Relaxed structures from a DFT study of MoCl5 adsorbed on amorphous HfO2 with 6.7 F per nm²

They can include metastable forms and reference structures, such as a clean host or a free molecule. Learned potentials proposed many of the starting structures, and made any amorphous part.

A slab (Cl5F8H6Hf28MoO55, net moment 1 μB), relaxed in r2SCAN+rVV10 with the first 49 atoms held:
103
Lattice="11.0452 0 0 -0.3012 10.8186 0 0 0 34" pbc="T T F"
H 3.936 6.808 5
O 4.146 7.473 5.655
H 0.503 1.544 6.021
H 2.618 3.776 6.006
O 1.034 0.885 6.479
O 1.971 3.436 6.627
H 6.892 8.544 6.691
O 1.544 9.102 6.869
O 9.528 8.735 7.066
Hf 3.057 7.979 7.209
H 4.377 10.627 7.22
O 2.018 6.307 7.3
O 4.565 9.685 7.311
O 6.901 8.257 7.61
Hf -0.088 9.996 7.559
O 10.165 4.413 7.75
Hf 2.333 1.742 7.914
O 4.261 1.958 7.916
Hf 1.026 4.792 7.981
H 6.879 6.044 7.958
O 9.872 0.572 8.287
O 6.962 5.309 8.578
O 7.571 2.533 8.751
Hf 8.725 8.243 8.782
O 1.72 0.124 8.932
Hf 5.617 9.168 9.042
O 1.548 3.061 9.13
Hf 8.717 4.309 9.109
O 3.958 7.954 9.117
Hf 5.618 2.347 9.356
O 9.403 6.454 9.389
O 10.53 9.066 9.431
O 5.564 0.263 9.567
Hf 8.797 1.012 9.78
O 7.66 9.826 9.836
O 0.983 5.385 9.872
O 5.046 4.194 9.951
O 6.887 7.56 9.973
O 9.74 2.813 10.215
Hf 6.206 5.764 10.69
O 1.466 8.172 10.661
Hf 0.733 10.249 10.7
Hf -0.152 6.857 10.828
Hf 0.517 3.438 10.92
O 7.726 4.499 10.956
O 4.279 2.079 11.061
O 6.846 1.814 11.203
Hf 3.387 7.977 11.179
O 5.192 9.052 11.168
O 9.937 0.175 11.22
O 0.951 1.48 11.344
O 4.194 6.136 11.357
O 10.289 5.059 11.594
O 2.778 10.173 11.557
Hf 5.181 0.299 11.692
Hf 7.444 8.762 11.678
Hf 4.053 3.956 11.851
O 9.372 8.139 11.852
O 2.064 4.129 12.159
O 6.848 7.001 12.502
Hf 7.363 3.112 12.629
O 5.834 4.512 12.663
O 0.412 9.859 12.72
O 6.699 10.312 12.737
Hf 10.657 1.004 12.964
O 0.405 6.864 12.971
O -0.081 3.134 13.158
O 3.054 8.031 13.211
O 8.765 1.776 13.407
O 4.383 0.144 13.535
O 3.755 2.753 13.558
Hf 10.271 5.144 13.562
Hf 2.227 10.085 13.718
O 8.363 4.521 13.802
Hf 10.302 8.563 13.919
O 1.447 1.136 13.98
O 6.305 1.972 13.986
O 9.264 10.282 13.992
Hf 1.836 3.258 14.083
Hf 7.281 6.161 14.233
O 9.15 6.86 14.274
Hf 7.67 0.386 14.431
Hf 2.017 6.773 14.376
O 3.286 5.072 14.477
O 0.8 5.01 14.795
O 1.145 8.592 14.814
Hf 4.476 1.579 15.005
F 5.437 6.871 14.991
F 6.386 4.693 15.388
O 7.312 9.157 15.354
F 2.907 10.815 15.615
F 5.937 0.339 15.744
F 2.591 2.56 15.838
Hf 4.51 5.295 15.999
F 3.083 6.93 16.129
F 4.834 3.225 16.254
Cl 10.044 8.651 16.517
Cl 8.551 0.668 16.811
Cl 7.571 6.571 17.035
Mo 7.655 8.947 17.073
F 4.138 5.263 17.849
Cl 5.512 8.997 17.865
Cl 8.494 9.303 19.179
